First-principles data

* MoBiAs [C2/m, No. 12]: DFT (PBEsol) θ_D from elastic constants 188.5 K
* Nb7Cr [Cmmm, No. 65]: SevenNet-0 (machine-learned potential) ΔH_f 0.05 eV/atom